At the HISS level, TiCd₂ intermetallic (space group P4/nmm) shows a calculated band gap of 0.00 eV.